{"compound": "Al₅W", "space_group": "#182", "system": "stoichiometric composition", "method": "RPBE + transition-state theory with r²SCAN vibrations", "remark": "the same calculation in r2SCAN missed its lab check on diffusion in compounds; a lower path may exist", "Arrhenius activation energy at 300 °C of the net-transport (not tracer) diffusivity of W (in the basal plane) [eV]": 4.48, "log10 of the net-transport (not tracer) diffusivity of W in cm²/s at 100 °C (in the basal plane)": -59.6, "log10 of the net-transport (not tracer) diffusivity of W in cm²/s at 300 °C (in the basal plane)": -38.4, "log10 of the net-transport (not tracer) diffusivity of W in cm²/s at 400 °C (in the basal plane)": -32.6}